Relaxed structures from a DFT study of these cases:
- Pd in place of one Al atom in the top plane of the Al/Co-terminated CoAl(110) surface
- Pd in place of one Al atom 2.1 Å below the Al/Co-terminated CoAl(110) surface
- Pd in place of one Al atom 4.1 Å below the Al/Co-terminated CoAl(110) surface

They can include metastable forms, forms that only their symmetry keeps from distorting, and reference structures, such as a clean host or a free molecule. Many lattices were held, and may come from another functional. Learned potentials proposed many of the starting structures, and made any amorphous part.

A slab (35 Al, 36 Co and 1 Pd atoms), relaxed in rev-vdW-DF2 with the first 24 atoms held:
72
Lattice="8.509 0 0 -2.8363 8.0223 0 0 0 23.5" pbc="T T F"
Al 0 0 5.5
Co 6.145 0.669 5.5
Al 3.782 1.337 5.5
Co 1.418 2.006 5.5
Al -0.945 2.674 5.5
Co 5.2 3.343 5.5
Al 2.836 4.011 5.5
Co 0.473 4.68 5.5
Al -1.891 5.348 5.5
Co 4.255 6.017 5.5
Al 1.891 6.685 5.5
Co -0.473 7.354 5.5
Co 4.255 0 7.506
Al 1.891 0.669 7.506
Co -0.473 1.337 7.506
Al 5.673 2.006 7.506
Co 3.309 2.674 7.506
Al 0.945 3.343 7.506
Co -1.418 4.011 7.506
Al 4.727 4.68 7.506
Co 2.364 5.348 7.506
Al 0 6.017 7.506
Co -2.364 6.685 7.506
Al 3.782 7.354 7.506
Al -0.001 0 9.506
Co 6.146 0.668 9.512
Al 3.782 1.338 9.505
Co 1.418 2.006 9.51
Al -0.946 2.674 9.505
Co 5.199 3.343 9.512
Al 2.837 4.011 9.506
Co 0.472 4.679 9.51
Al -1.892 5.348 9.505
Co 4.255 6.017 9.516
Al 1.892 6.685 9.505
Co -0.472 7.355 9.51
Al 1.89 0.669 11.524
Co -0.471 1.338 11.505
Al 5.673 2.006 11.524
Co 3.308 2.673 11.505
Al 0.946 3.342 11.524
Co -1.416 4.012 11.504
Al 4.727 4.681 11.535
Co 2.362 5.348 11.505
Al 0 6.017 11.521
Co -2.361 6.685 11.505
Al 3.783 7.353 11.535
Co 1.417 8.021 11.504
Co 6.146 0.672 13.514
Al 3.784 1.335 13.523
Co 1.419 2.006 13.507
Al 7.562 2.676 13.523
Co 5.2 3.339 13.514
Al 2.835 4.016 13.523
Co 0.476 4.687 13.506
Al -1.892 5.351 13.523
Co 4.255 6.017 13.532
Al 1.893 6.682 13.522
Co -0.475 7.346 13.506
Al -2.834 8.018 13.523
Co -0.414 1.357 15.432
Co 3.253 2.654 15.432
Co -1.358 4.039 15.434
Co 1.361 7.996 15.434
Co 2.391 5.364 15.454
Co 6.12 6.67 15.454
Al 1.875 0.644 15.63
Al 0.964 3.367 15.63
Al 0.001 6.017 15.649
Pd 5.674 2.006 15.682
Al 4.751 4.608 15.653
Al 3.761 7.425 15.653

A slab (35 Al, 36 Co and 1 Pd atoms), relaxed in rev-vdW-DF2 with the first 24 atoms held:
72
Lattice="8.509 0 0 -2.8363 8.0223 0 0 0 23.5" pbc="T T F"
Al 0 0 5.5
Co 6.145 0.669 5.5
Al 3.782 1.337 5.5
Co 1.418 2.006 5.5
Al -0.945 2.674 5.5
Co 5.2 3.343 5.5
Al 2.836 4.011 5.5
Co 0.473 4.68 5.5
Al -1.891 5.348 5.5
Co 4.255 6.017 5.5
Al 1.891 6.685 5.5
Co -0.473 7.354 5.5
Co 4.255 0 7.506
Al 1.891 0.669 7.506
Co -0.473 1.337 7.506
Al 5.673 2.006 7.506
Co 3.309 2.674 7.506
Al 0.945 3.343 7.506
Co -1.418 4.011 7.506
Al 4.727 4.68 7.506
Co 2.364 5.348 7.506
Al 0 6.017 7.506
Co -2.364 6.685 7.506
Al 3.782 7.354 7.506
Al 0 0 9.505
Co 6.149 0.671 9.507
Al 3.783 1.334 9.497
Co 1.415 2.006 9.512
Al -0.942 2.677 9.51
Co 5.202 3.344 9.512
Al 2.836 4.011 9.506
Co 0.47 4.678 9.512
Al 6.615 5.345 9.51
Co 4.257 6.016 9.512
Al 1.89 6.688 9.497
Co -0.477 7.351 9.507
Co 4.254 0 11.499
Al 1.889 0.658 11.523
Co -0.466 1.34 11.507
Al 5.682 2.001 11.524
Co 3.321 2.641 11.478
Co -1.418 4.011 11.513
Co 2.352 5.381 11.478
Al -0.009 6.021 11.524
Co 6.139 6.682 11.507
Al 3.783 7.364 11.523
Al 0.972 3.354 11.56
Al 4.701 4.668 11.56
Al 0 0 13.535
Co 6.152 0.673 13.518
Al 3.781 1.337 13.52
Co 1.412 1.955 13.528
Al -0.931 2.671 13.532
Co 5.239 3.306 13.53
Co 0.433 4.716 13.53
Al 6.603 5.351 13.532
Co 4.26 6.067 13.528
Al 1.891 6.685 13.52
Co -0.479 7.349 13.518
Pd 2.836 4.011 13.561
Co 4.255 0 15.466
Co -0.461 1.343 15.46
Co 3.343 2.576 15.497
Co -1.418 4.011 15.454
Co 2.33 5.446 15.497
Co 6.134 6.679 15.46
Al 0.976 3.356 15.616
Al 4.697 4.666 15.616
Al 1.882 0.64 15.687
Al 5.698 1.993 15.688
Al -0.025 6.029 15.689
Al 3.792 7.383 15.687

A slab (35 Al, 36 Co and 1 Pd atoms), relaxed in rev-vdW-DF2 with the first 24 atoms held:
72
Lattice="8.509 0 0 -2.8363 8.0223 0 0 0 23.5" pbc="T T F"
Al 0 0 5.5
Co 6.145 0.669 5.5
Al 3.782 1.337 5.5
Co 1.418 2.006 5.5
Al -0.945 2.674 5.5
Co 5.2 3.343 5.5
Al 2.836 4.011 5.5
Co 0.473 4.68 5.5
Al -1.891 5.348 5.5
Co 4.255 6.017 5.5
Al 1.891 6.685 5.5
Co -0.473 7.354 5.5
Co 4.255 0 7.506
Al 1.891 0.669 7.506
Co -0.473 1.337 7.506
Al 5.673 2.006 7.506
Co 3.309 2.674 7.506
Al 0.945 3.343 7.506
Co -1.418 4.011 7.506
Al 4.727 4.68 7.506
Co 2.364 5.348 7.506
Al 0 6.017 7.506
Co -2.364 6.685 7.506
Al 3.782 7.354 7.506
Al 8.502 0.004 9.508
Co 6.144 0.667 9.507
Al 3.783 1.345 9.508
Co 1.418 2.006 9.521
Al 7.562 2.666 9.508
Co 5.202 3.344 9.507
Al 2.843 4.007 9.508
Co 0.482 4.653 9.479
Al -1.871 5.356 9.536
Co 4.254 6.017 9.508
Al 1.871 6.677 9.536
Co -0.482 7.381 9.479
Co 4.286 0.05 11.519
Al 1.9 0.641 11.539
Co -0.467 1.339 11.52
Al 5.673 2.005 11.536
Co 3.303 2.672 11.52
Al 0.936 3.37 11.539
Co 7.059 3.961 11.519
Al 4.732 4.671 11.534
Co 2.42 5.329 11.52
Co 6.09 6.704 11.519
Al 3.777 7.362 11.535
Pd 0 6.017 11.552
Al 8.498 0.006 13.548
Co 6.141 0.665 13.532
Al 3.784 1.349 13.548
Co 1.418 2.005 13.526
Al 7.56 2.661 13.548
Co 5.204 3.345 13.532
Al 2.846 4.005 13.548
Al -1.867 5.358 13.52
Co 4.254 6.017 13.527
Al 1.867 6.675 13.521
Co 0.486 4.638 13.588
Co -0.487 7.395 13.588
Co 8.03 1.335 15.472
Co 3.314 2.676 15.472
Co 7.085 4.011 15.464
Co 2.365 5.351 15.465
Co 6.143 6.682 15.465
Co 1.423 8.021 15.465
Al 1.886 0.682 15.685
Al 5.672 2.005 15.668
Al 0.949 3.329 15.685
Al 4.728 4.684 15.658
Al -0.001 6.016 15.676
Al 3.78 7.349 15.659
